{"formula": "amorphous SiO₂ with one OH group per six Si atoms (Si₃₆O₇₅H₆ model)", "case": "reaction Si-O + H2S → Si-SH + H-O of one molecule with one Si-O bond, single typical site: bond length 1.61 Å, Si under attack with 4 O neighbors, departing O with 2 Si neighbors and a bond angle of 156°", "xc": "rev-vdW-DF2 on r2SCAN+rVV10 geometries", "remark": "barely checked against measurements; the glass is a bond-switching model; probably about 0.2 eV too low, to judge by coupled cluster on molecules", "transition-state energy (relative to the free gas and the empty glass) [eV]": 2.07, "activation barrier (from the molecule's lowest state beside the bond) [eV]": 2.20}
{"formula": "bare, unpassivated (100) TiN", "case": "Ni atom (in C5H5Ni; bonded to 5 C, and to N of the surface) of reacted NiCp2 (split into C5H5Ni (on N) and C5H5 (on Ti)), areal coverage of 0.86 per square nanometer", "xc": "PBEsol ΔSCF on r2SCAN+rVV10 geometries", "remark": "its lab check passed, but had no case like this; its calibration, in a metal, may not carry over; other products may be lower; less sure for a transition metal in a compound", "core-level Ni 2p3/2 binding energy (from the Fermi level, calibrated to one measured line) [eV]": 852.74}
{"formula": "a-GaZnO (Ga:Zn = 2:1)", "case": "Zn atom (bonded to 4 O; 2.40 Å from the defect) at interstitial H (charge +1; as a hydroxyl; nearest metals Zn at 2.4 Å, Ga at 2.4 Å, Ga at 2.6 Å, Zn at 2.6 Å and Ga at 2.8 Å)", "xc": "r2SCAN meta-GGA", "remark": "such values missed their lab check; a learned potential made the glass; includes a lasting rearrangement of the glass", "quadrupole coupling C_Q of ⁶⁷Zn [MHz]": 15.1, "field-gradient asymmetry η": 0.12}
{"formula": "amorphous In-Ga-Zn-O (In:Ga:Zn = 1:4:1)", "case": "Ga atom (bonded to 5 O; 2.45 Å from the defect) at interstitial H (charge -1; as a hydroxyl; nearest metals Ga at 2.3 Å, Ga at 2.5 Å, Ga at 2.5 Å, Ga at 2.9 Å and In at 3.3 Å)", "xc": "r2SCAN meta-GGA", "remark": "not checked against measurements; a learned potential made the glass; metals trap two of the electrons, and in HSE06 such forms are almost never as stable as charge +1; includes a lasting rearrangement of the glass; without the cell's charged background, about 0.2 eV higher per unit of positive charge; with the core hole its sign may differ", "initial-state Ga 1s binding-energy shift (relative to its element's mean in the defect-free film) [eV]": 0.22, "initial-state Ga 1s binding-energy shift (relative to the same atom without the defect) [eV]": 0.35}
{"formula": "substitutional Sb replacing one Si atom at a depth of 4.5 Å beneath the Si-terminated hexagonal MoSi₂(101̄1) surface", "xc": "rev-vdW-DF2", "remark": "this method missed its lab check on pure metals", "substitution energy (Sb taken from gaseous SbH3 minus 3/2 H2, Si returned to solid Si) [eV]": 0.63}
{"formula": "gas-phase ion-pair formation e⁻ + MnCp(CO)2(PH3) → MnCp(CO)(PH3)⁻ + CO⁺ + e⁻", "xc": "B2GP-PLYP-D3(BJ)//ωB97X-D3(BJ)", "remark": "not checked against measurements; the double hybrid and the other functionals disagree; spin-contaminated", "thermochemical threshold energy at 0 K [eV]": 16.69}
{"formula": "single Co adatom at a close-packed step on the Au(100) surface", "xc": "transition-state theory on r2SCAN+rVV10", "remark": "this method missed its lab check on barriers", "rate per path of hopping on the terrace (25 °C) [s⁻¹]": 0.0017, "rate per path of hopping on the terrace (100 °C) [s⁻¹]": 2.1, "rate per path of hopping on the terrace (250 °C) [s⁻¹]": 7200, "rate per path of hopping on the terrace (400 °C) [s⁻¹]": 660000}
{"formula": "SiOₓ glass (x = 1.75, simulated as Si₄₀O₇₀)", "case": "one NH3 molecule, lowest-energy site in one cell, centered 2.49 Å from the nearest atom of the pristine glass, shortest contact H–O 2.21 Å", "xc": "r2SCAN on r2SCAN+rVV10 geometries", "remark": "not checked against measurements; the glass is a bond-switching model", "solution energy (from the free gas, negative if bound) [eV]": -0.44}
{"formula": "amorphous HfO₂ film on amorphous Al₂O₃", "case": "O atom (bonded to 3 Al at 1.77 to 1.92 Å; 4.6 Å from the defect's centre; 2.5 Å into the amorphous Al2O3 from the interface) at an O vacancy (charge +2; 0.1 Å into the amorphous Al2O3 from the interface) in a stack", "xc": "HSE06 ΔSCF", "remark": "atoms' shifts narrowly missed their lab check; one small model of the interface; includes a wider rearrangement of the stack; atoms move off their sites; a lower structure may be missing", "core-level O 1s binding-energy shift (relative to the mean line inside the amorphous Al2O3 without the defect) [eV]": 0.72}
{"formula": "the reaction Ti(N(CH3)2)2Cl2* → Ti(N(CH3)2)2Cl* + Cl* on Si-terminated C54-TiSi2(111) precovered with 17.6 Ti per nm²", "case": "1.36 nm² cell", "xc": "harmonic transition-state theory on optB88-vdW//rev-vdW-DF2", "remark": "the same calculation in rev-vdW-DF2 missed its lab check on clean surfaces' barriers; the program warned about an electronic state; an adsorbed state may be short-lived; it may split as it lands; may be too fast, as any rise to the separated fragments isn't counted", "log10 of the forward rate constant in s⁻¹ (200 °C)": 11.1, "log10 of the forward rate constant in s⁻¹ (300 °C)": 11.5, "log10 of the forward rate constant in s⁻¹ (400 °C)": 11.8}
{"formula": "OH/NH-terminated β-Si₃N₄(0001) (6.0 and 6.0 nm⁻², respectively)", "case": "ordered monolayer of the silanetriol C11H24O3Si (O-H* + R-Si(OH)3 → O-Si(OH)2R* + H2O, R = undec-10-enyl), packing density 2 molecules/nm², 1 per supercell", "xc": "rev-vdW-DF2", "remark": "this kind of calculation missed its lab check; the silanes aren't cross-linked", "monolayer thickness (from the uncoated surface's top atom to the molecules', not counting H) [Å]": 6.8}
{"formula": "clean GaP(001)-2×4 with mixed dimers", "case": "reaction PH2C(CH3)3(g) → PHC(CH3)3* + H* (dissociative adsorption; PHC(CH3)3 goes to the Ga atom and H to the P atom) at the two atoms of one dimer (bare Ga and bare P), cell area 2.36 nm²", "xc": "r2SCAN+rVV10", "remark": "its k-points omit Γ, so the gap may be too wide", "highest occupied level of the slab (before the step, relative to vacuum) [eV]": -4.89, "lowest unoccupied level of the slab (before the step, relative to vacuum) [eV]": -3.41}